1. V_O near the Al2O3/InP(001) interface (In-terminated InP), 5.8 Å into the amorphous Al2O3 from interface 2, the lower cation-terminated (001) face of InP against Al2O3, at a site bonded to 3 Al: TASK (remark: one site in one model; a nearby site is lower; a lower state of another sort isn't counted; not converged with the cell's size; a lower structure may be missing; the same calculation in HSE06 missed its lab check) effective correlation energy U (charge +1) 0.59 eV